First-principles data

Mo$_2$N [I4$_1$/amd], diffusion of interstitial Ni by r2SCAN (remark: not checked against measurements; the host's order may not be its lowest; the perfect host can distort, which makes this less sure; a lower, rearranged form of the interstitial may be missing) => migration barrier in all three dimensions 2.02 eV, highest saddle-point energy along the Ni diffusion path relative to bulk Ni 4.31 eV